Calculated properties

We ran DFT (r2SCAN) on MoLiTeS in F-43m, no. 216 and found that its total magnetic moment per atom is 0.00 μB/atom.
We ran r2SCAN+U on Fe2SrO4 in Cmmm, no. 65 and found that its total magnetic moment per atom is 0.00 μB/atom.
When RhFe7N in I-4m2, no. 119 is calculated with DFT (r2SCAN), the total magnetic moment per atom is 2.29 μB/atom.
When Cu2La9S8 in R-3m, no. 166 is calculated with DFT (r2SCAN), the total magnetic moment per atom is 0.00 μB/atom.
When Rh4La2As3P in P-4m2, no. 115 is calculated with DFT (r2SCAN), the total magnetic moment per atom is 0.00 μB/atom.
When K2NaYP2 in P-4m2 is calculated with DFT (r2SCAN), the total magnetic moment per atom is 0.00 μB/atom.
We ran DFT-PBE on LiBaMnO4 in P63 and found that its total magnetic moment per atom is 0.00 μB/atom.
We ran r2SCAN+rVV10 on MnN2H6S in Imm2, no. 44 and found that its total magnetic moment per atom is 0.00 μB/atom.
When KBaAg4 in P6/mmm is calculated with DFT (r2SCAN), the total magnetic moment per atom is 0.00 μB/atom.
When Al2MgTe4 in I-4, no. 82 is calculated with r2SCAN+rVV10, the total magnetic moment per atom is 0.00 μB/atom.
We ran DFT-PBE on Li3AsO4 (trilithium arsenate) in Pmn2_1, no. 31 and found that its total magnetic moment per atom is 0.00 μB/atom.
When U5Ge3C in P6_3/mcm, no. 193 is calculated with DFT (r2SCAN) (remark: the magnetic order is undecided), the total magnetic moment per atom is 1.55 μB/atom.
When Mo3Pu2Si4 in P2_1/c, no. 14 is calculated with DFT (r2SCAN), the total magnetic moment per atom is 1.06 μB/atom.
When BaSb2O6 in P-31m is calculated with r2SCANh, the total magnetic moment per atom is 0.00 μB/atom.
When LiMnTaO4 in Imma is calculated with r2SCAN+U, the total magnetic moment per atom is 0.00 μB/atom.
We ran DFT (r2SCAN) on Al16Ni7Ti6 in Fm-3m, no. 225 and found that its total magnetic moment per atom is 0.00 μB/atom.
When SnRb4O4 in P-1, no. 2 is calculated with DFT-PBE, the total magnetic moment per atom is 0.00 μB/atom.
We ran DFT (r2SCAN) on KNbC3N3 in P-6m2, no. 187 and found that its total magnetic moment per atom is 0.00 μB/atom.
When TiO in Pm-3m is calculated with r2SCAN+U, the total magnetic moment per atom is 0.10 μB/atom.
When Zn2P2Se6 (zinc phosphorus triselenide) in P-1, no. 2 is calculated with r2SCAN+rVV10, the total magnetic moment per atom is 0.00 μB/atom.
We ran DFT-PBE on La2O2(SO4) (lanthanum oxysulphate) in I-42m, no. 121 and found that its total magnetic moment per atom is 0.00 μB/atom.
We ran DFT-PBE on MgS2O7 in C2 and found that its total magnetic moment per atom is 0.00 μB/atom.
When CuK5Sb2 in R-3m, no. 166 is calculated with HSEsol, the total magnetic moment per atom is 0.00 μB/atom.
We ran DFT (r2SCAN) on Cu2CaLiP2 in P-3m1, no. 164 and found that its total magnetic moment per atom is 0.00 μB/atom.
When Li2BeH4 (lithium tetrahydridoberyllate) in F-43m, no. 216 is calculated with DFT (r2SCAN), the total magnetic moment per atom is 0.00 μB/atom.
When HgNb2TaTi4 in I4/mmm, no. 139 is calculated with DFT (r2SCAN), the total magnetic moment per atom is 0.29 μB/atom.
When FeMnO3 in C2/m, no. 12 is calculated with DFT (r2SCAN), the total magnetic moment per atom is 0.00 μB/atom.
We ran DFT-PBE on Ir3Rh2Si3 in Pbam, no. 55 and found that its total magnetic moment per atom is 0.00 μB/atom.
We ran DFT (r2SCAN) on OsTh3As2 in P4/nmm, no. 129 and found that its total magnetic moment per atom is 0.00 μB/atom.
We ran DFT (r2SCAN) on PbLiSbTe3 in Cm, no. 8 and found that its total magnetic moment per atom is 0.00 μB/atom.
We ran r2SCAN+rVV10 on BiPtI in F-43m and found that its total magnetic moment per atom is 0.00 μB/atom.
We ran DFT (r2SCAN) on Be4YNaN4 in I4/mcm, no. 140 and found that its total magnetic moment per atom is 0.00 μB/atom.